r2SCAN predicts that an O atom (bonded to 3 Ga; to 1 In and 3 Ga without the defect; 3.71 Å from the defect) at an O vacancy with one H 4.3 Å away (charge +1; as H on metal; the missing O was bonded to 3 Ga and 1 Zn; the metals nearest to the vacant site are Ga at 2.1 Å, Zn at 2.2 Å, Ga at 2.4 Å, Ga at 2.5 Å and Ga at 3.1 Å) in InGaZnO4 (amorphous, low density, 5.53 g/cm³) (remark: such values missed their lab check; a learned potential made the glass; the structure isn't a minimum in HSE06) has a ¹⁷O C_Q of 4.69 MHz and a ηQ of 0.87. B3LYP-D4/C-PCM predicts that the aqueous oxidation of the Si-P bond of SiH2(OH)-PH2 (a cluster model of phosphorus-doped silicon) by ClO⁻ (3 further explicit waters, etchant at 1 mol/L, multistep oxidation) (remark: this method missed its lab check; only the oxidant's O transfer was searched, and its Cl transfer may be much faster) has a free energy rise between the two structures that determine the ωB97M-V barrier (25 °C) of 41.2 kJ/mol. DD-r2SCAN gives C at an interstitial site (C_i) in α-Al2O3 (lowest-energy configuration for each charge state) (remark: not checked against measurements) a lowest principal elastic dipole moment at charge 0 (positive sign: defect expands the lattice) of 14.5 eV, a second-largest principal component of the elastic dipole tensor for charge state 0 (positive if the defect expands the lattice) of 16.6 eV and a highest principal component of the elastic dipole tensor, P_max (charge state 0, positive for expansion of the host) of 29.1 eV. HSE06 gives Zn-site Sb (Sb_Zn) in ordered Mg0.25Zn0.75Se (space group P-43m) (atomically ordered alloy) (remark: a charge may not be stable) a maximum stable charge state of 3 e. HSE06 on r2SCAN geometries gives a Ga atom (bonded to 4 O at 1.79 to 1.95 Å) in amorphous In-Ga-Zn-O (In:Ga:Zn = 1:2:1) (undefected host, quenched structure no. 6) (remark: such values missed their lab check; a learned potential made the glass) a C_Q(⁷¹Ga) of -24.9 MHz. HSE06-D3(BJ)//r2SCAN+rVV10 gives the etch step *InCl2 + Cl2(g) → *InCl2-Cl + Cl (on 1 P), where Cl is shared with In (Cl2 splitting its Cl-Cl bond; once the site has reacted with 2 Cl2) on clean InP(110) (1.47 nm^2 surface supercell) (remark: not checked against measurements; a barrierless path may exist; a higher saddle may lie on the way; a lower path may exist; the reference surface relaxed to a lower form; the saddle covers only a later part of the step) a barrier height measured from the initial state of the reaction path of 0.98 eV and an ETS relative to the separated reactants of -2.56 eV. ωB97M(2) with measured sublimation enthalpies predicts that the reaction Ru(dmpd)2(g) + 11 O2(g) → Ru(s) + 8 CO2(g) + 6 CO(g) + 11 H2(g) (dmpd: 2,4-dimethylpentadienyl) (remark: the same calculation in ωB97M-V missed its lab check) has a ΔH_298K for the reaction of -39.65 eV. optB88-vdW//rev-vdW-DF2 predicts that the reaction Ni(tmeda)* → Ni* + tmeda* on Al-terminated NiAl(100) (tmeda: tetramethylethylenediamine) (remark: the same calculation in rev-vdW-DF2 missed its lab check) has an Ea from the adsorbed reactant of 0.78 eV. r2SCAN + one-dimensional multiphonon theory with HSE06 coupling predicts that the Bi-Sb pair (Bi_Si–Sb_Si) in diamond cubic Si (spin-polarized, total moment 1 μB at charge state +1 and 0 μB at charge state 0) (remark: it has rearranged away from the named sites; the pair isn't bound at some charges; one vibration describes it poorly; from an extrapolated curve; near or past the s-wave limit, so it only shows fast capture; such values missed their lab check badly, and real capture can be far faster) has a direct nonradiative multiphonon electron capture cross section at T = 300 K, initial charge state +1 of 4.1e-12 cm². r2SCAN+rVV10 predicts that a surface N atom (bonded to 2 H and Hf, and to N of the adsorbate; 1.1 Å above the adsorbate-free surface's top heavy atom) beside reacted NF3 (split into F2N (on N) and F (on Hf)) on aminated monoclinic HfO2(001), with 3.8 bridging NH2 and 3.8 bridging OH per nm² (coverage 0.95 per nm²) (remark: the surface is metastable, as it has a lower form; other products may be lower) has a minimum bond distance r_min(N–H) of 1.02 Å, a longest N–H bond length of 1.03 Å, a length of the N–Hf bond of 2.54 Å and a d(N–N) to the adsorbate of 1.39 Å. r2SCAN on HSE06 geometries gives Hf-site Ni (Ni_Hf) in zircon-type HfSiO4 (q = -2, S = 1, near-C2v point group) a summed spin population Σρ(Hf) of 0.01 electrons, a summed spin population Σρ(Ni) of 1.76 electrons, a summed spin population Σρ(O) of 0.23 electrons and a summed spin population Σρ(Si) of 0.01 electrons. r2SCAN with half a core hole predicts that an O atom (neighbours Ga at 1.79 Å (which has 4 O), Ga at 1.83 Å (4 O), In at 2.08 Å (5 O)) in amorphous oxide of In and Ga in the atomic ratio 1:2 (quenched structure 7, no defects, broadening of 1 eV, energy axis shifted so the ZnO peak matches experiment) (remark: not checked against measurements; a learned potential made the glass) has a maximum cross-section σ_max of the 1st of 4 O K-edge absorption peaks of 1.01 Mb, an O K-edge XAS peak cross-section (peak 2 of 4) of 1.05 Mb, an O K-edge XAS peak height (absolute cross section, 3rd of 4 peaks) of 1.02 Mb and a peak absorption cross section σ_peak at the oxygen K edge (4th peak out of 4) of 0.52 Mb.